Computed values

Within HSE06 ΔSCF on r²SCAN+rVV10 geometries, a surface Ti atom (bonded to 5 O, and to O of the adsorbate; 1.3 Å below the adsorbate-free surface's top heavy atom) beside the adsorbed product of the step O-TiI3* + H2O → O-TiI2(OH)* + HI (earlier: TiI4 binds at O-H and loses I as HI) on hydroxylated anatase TiO2(001) surface (4.7 terminal OH/nm²) (surface coverage 0.78 nm⁻²) (remark: its lab check passed, but had no case like this; the real surface's full reconstruction is left out; its calibration, in a metal, may not carry over; the product may have lower forms; less sure, as electrons probably drifted into a level that the hole pulls down; less sure for a transition metal in a compound) is found to have a Ti 2p3/2 core-level binding energy (CLBE, from the surface's pre-adsorption vacuum level, aligned to one measured peak) of 463.59 eV.